formula & space group & theory & volume [Å³ per atom] \\
\hline
Sc4Co3Al16 & No. 123 & r²SCAN & 15.7 \\
PrRu2Ge2 & No. 139 & r2SCAN+rVV10 & 18.3 \\
ordered Sn0.5Ge0.5S2 & No. 10 & vdW-DF3-opt2 & 21.2 \\
antiperovskite Sc3InC & Pm-3m & r²SCAN & 18.8 \\
orthopyroxene LiInGe2O6 & - & r2SCAN+rVV10 & 11.9 \\
ZrSi2O6 & No. 15 & r2SCANh & 12.8 \\
W2O5 & No. 65 & r2SCANh & 13.1 \\
Ag2CdSiSeS3 & Cm & HSE06+D3 & 22.2 \\